Simulation summary

| crystal | symmetry | functional | remark | magnetic moment per atom [μ_B/atom] |
|---|---|---|---|---|
| wurtzite-derived cadmium germanium nitride | - | HSE06 | - | 0.00 |
| yttrium oxyselenide | #164 | HSE06 | - | 0.00 |
| Zr15GaSi16 | #5 | LDA | - | 0.00 |
| Ca8BiIn15O32 | #166 | r2SCANh | - | 0.00 |
| K4Hf5O12 | #164 | r2SCAN+rVV10 | - | 0.00 |
| Zn4BeS5 | #82 | r2SCAN+rVV10 | - | 0.00 |
| PaSbO5 | #64 | r2SCAN | - | 0.00 |
| Hf7Zn6 | #139 | r2SCAN | - | 0.00 |
| ordered Ga0.125Al0.875P | #216 | r2SCAN+rVV10 | - | 0.00 |
| Sr2VO(PO4)2 | #9 | r2SCAN | the magnetic order is undecided | 0.07 |
| HfCrGe2 | #55 | r2SCAN | - | 0.00 |
| Cu2ZnSiTeSe3 | #1 | r2SCAN+rVV10 | - | 0.00 |